Simulation summary

Ba5Sb2O2 in P4/mmm | ensemble Monte Carlo (on r²SCAN's valleys corrected by HSE06) | peak electron drift velocity 1.26 10⁷ cm/s | electric field to reach 90% of the maximum electron drift velocity 65 kV/cm | Monte Carlo electron mobility along the field 230 cm² V⁻¹ s⁻¹
CdAg2GeSe3S in Cm, bands: hse06, direction: fastest, kelvin: 300, field: 100, length: 50, height: 0.49 | ensemble Monte Carlo (on r²SCAN's valleys corrected by HSE06, with an input set by hand) (remark: with an input chosen by hand, with imaginary phonons left out) | peak electron drift velocity 1.543 10⁷ cm/s | electric field to reach 90% of the maximum electron drift velocity 12 kV/cm | electron peak-velocity field 16 kV/cm | relative decrease in electron velocity between the peak-velocity field and twice that field 30 % | electron drift velocity at 100 kV/cm 0.63 10⁷ cm/s | average energy per electron in an electric field of 100 kV/cm 0.519 eV
Cu3TaSe3S in R3m | ensemble Monte Carlo (on r²SCAN's valleys corrected by HSE06) | peak electron drift velocity 0.34 10⁷ cm/s | electric field to reach 90% of the maximum electron drift velocity 93 kV/cm | Monte Carlo electron mobility along the field 62 cm² V⁻¹ s⁻¹ | average energy per electron in an electric field of 100 kV/cm 0.082 eV | mean electron velocity over the first 50 nm of travel (E = 100 kV/cm) 0.32 10⁷ cm/s | electron drift velocity at 100 kV/cm 0.31 10⁷ cm/s
Hg2CaSe2S in Cmc21, bands: hse06, direction: fastest, kelvin: 300, field: 100, length: 50, mass: 0.097 | ensemble Monte Carlo (on r²SCAN's valleys corrected by HSE06, with an input set by hand) (remark: with an input chosen by hand) | peak electron drift velocity 1.77 10⁷ cm/s | electric field to reach 90% of the maximum electron drift velocity 26 kV/cm | electron peak-velocity field 34 kV/cm | relative decrease in electron velocity between the peak-velocity field and twice that field 35 % | electron drift velocity at 100 kV/cm 0.86 10⁷ cm/s | average energy per electron in an electric field of 100 kV/cm 1.207 eV
TiCu4S4 in I-42m, bands: hse06, direction: fastest, kelvin: 300, field: 100, length: 50, mass: 2 | ensemble Monte Carlo (on r²SCAN's valleys corrected by HSE06, with an input set by hand) (remark: with an input chosen by hand, with imaginary phonons left out) | peak electron drift velocity 0.32 10⁷ cm/s | electric field to reach 90% of the maximum electron drift velocity 430 kV/cm | relative decrease in electron velocity between the peak-velocity field and twice that field 8 % | electron drift velocity at 100 kV/cm 0.13 10⁷ cm/s | average energy per electron in an electric field of 100 kV/cm 0.045 eV | mean electron velocity over the first 50 nm of travel (E = 100 kV/cm) 0.129 10⁷ cm/s
sulvanite-type copper tantalum selenide | ensemble Monte Carlo (on r²SCAN's valleys corrected by HSE06) | peak electron drift velocity 0.32 10⁷ cm/s | electric field to reach 90% of the maximum electron drift velocity 72 kV/cm | Monte Carlo electron mobility along the field 73 cm² V⁻¹ s⁻¹ | average energy per electron in an electric field of 20 kV/cm 0.045 eV | mean electron velocity over the first 50 nm of travel (E = 20 kV/cm) 0.12 10⁷ cm/s | electron drift velocity at 20 kV/cm 0.127 10⁷ cm/s
LaAgZnAs2 in P3m1, bands: hse06, direction: fastest, kelvin: 300, field: 100, length: 50, mass: 0.4 | ensemble Monte Carlo (on r²SCAN's valleys corrected by HSE06, with an input set by hand) (remark: with an input chosen by hand, with imaginary phonons left out, with the atoms held under strain) | peak electron drift velocity 0.55 10⁷ cm/s | electric field to reach 90% of the maximum electron drift velocity 35 kV/cm | relative decrease in electron velocity between the peak-velocity field and twice that field 13 % | electron drift velocity at 100 kV/cm 0.49 10⁷ cm/s | average energy per electron in an electric field of 100 kV/cm 0.245 eV | mean electron velocity over the first 50 nm of travel (E = 100 kV/cm) 0.72 10⁷ cm/s
Cu2ZnSiSe2S2 in C2, bands: hse06, direction: fastest, kelvin: 300, field: 100, length: 50, height: 0.15 | ensemble Monte Carlo (on r²SCAN's valleys corrected by HSE06, with an input set by hand) (remark: with an input chosen by hand) | peak electron drift velocity 0.93 10⁷ cm/s | electric field to reach 90% of the maximum electron drift velocity 18 kV/cm | relative decrease in electron velocity between the peak-velocity field and twice that field 14 % | electron drift velocity at 100 kV/cm 0.72 10⁷ cm/s | average energy per electron in an electric field of 100 kV/cm 0.214 eV | mean electron velocity over the first 50 nm of travel (E = 100 kV/cm) 1.07 10⁷ cm/s
SnCd2SiAs4 in I-4, bands: hse06, direction: fastest, kelvin: 300, field: 100, length: 50 | ensemble Monte Carlo (on r²SCAN's valleys corrected by HSE06) | peak electron drift velocity 2.22 10⁷ cm/s | electric field to reach 90% of the maximum electron drift velocity 2.7 kV/cm | electron peak-velocity field 3.8 kV/cm | relative decrease in electron velocity between the peak-velocity field and twice that field 28 % | mean electron velocity over the first 50 nm of travel (E = 100 kV/cm) 6.06 10⁷ cm/s | Monte Carlo electron mobility along the field 9700 cm² V⁻¹ s⁻¹
lithium zirconium nitride (Li2ZrN2) in P-3m1 | ensemble Monte Carlo (on r²SCAN's valleys corrected by HSE06) | peak electron drift velocity 1.48 10⁷ cm/s | electric field to reach 90% of the maximum electron drift velocity 930 kV/cm | Monte Carlo electron mobility along the field 64 cm² V⁻¹ s⁻¹ | average energy per electron in an electric field of 100 kV/cm 0.045 eV | mean electron velocity over the first 50 nm of travel (E = 100 kV/cm) 0.46 10⁷ cm/s | electron drift velocity at 100 kV/cm 0.47 10⁷ cm/s
ZrCuKSe3 in Cmcm | ensemble Monte Carlo (on r²SCAN's valleys corrected by HSE06) (remark: with imaginary phonons left out, with couplings borrowed from higher states, still rising where the simulation ends) | peak electron drift velocity 0.61 10⁷ cm/s
MgBaTe2 in Pnma, bands: hse06, direction: fastest, kelvin: 300, field: 100, length: 50, deformation: 0.5 | ensemble Monte Carlo (on r²SCAN's valleys corrected by HSE06, with an input set by hand) (remark: with an input chosen by hand) | peak electron drift velocity 0.67 10⁷ cm/s | electric field to reach 90% of the maximum electron drift velocity 100 kV/cm | electron peak-velocity field 130 kV/cm | relative decrease in electron velocity between the peak-velocity field and twice that field 34 % | electron drift velocity at 100 kV/cm 0.58 10⁷ cm/s | average energy per electron in an electric field of 100 kV/cm 0.125 eV